Calculated properties

Q: What does r2SCAN+SOC give for a silicon-for-gallium substitution (14-fold site) in Ru₃PtGa₄ (space group #166) (1 of 16 replaced)?
A: The density of states within about 0.4 eV of the Fermi level is 0.303 states/eV per atom.

Q: What does sX-LDA give for the SrPdTe(11-20) surface (space group #187) (film thickness 6.9 Å) (remark: doubtful: this k-mesh is coarse for a metal)?
A: The electron affinity is 3.54 eV.

Task: estimate the DFT-r2SCAN result for the (010) surface of Zn3Se2Te (space group Cc) (18.4 Å film).
Answer: ionization potential 5.72 eV

Q: What does DFT-PBEsol give for a scandium-for-zirconium substitution in ZrTiPd₂Cu₂In₂ (space group #115) (1 of 4 replaced)?
A: The substitution energy is -0.30 eV.

Task: estimate the WC result for SrAu2Al2 (space group P4/nmm) (remark: doubtful: it includes the strain energy of another functional's geometry).
Answer: formation energy -0.70 eV/atom

Q: What does DFT-r2SCAN give for a neutral nickel-site vacancy (12-fold site) in CeNi₉Si₂ (space group #141) (24-atom supercell, elemental reference states)?
A: The formation energy is 1.72 eV.

Q: What does DFT-r2SCAN give for the Ta₂NiAl₃(10-10) surface (space group #194) (film thickness 13.2 Å)?
A: The mean distance to the nearest neighbour is 2.574 Å, the distance between the film's outermost nuclei is 12.04 Å and the shortest distance between two atoms is 2.433 Å.

Task: estimate the HISS result for a sulfur-for-tellurium substitution in Cd₄Se₃Te (space group #38) (1 of 4 replaced).
Answer: calculated widest gap near the Fermi level 1.640 eV and calculated gap between filled and empty levels 1.640 eV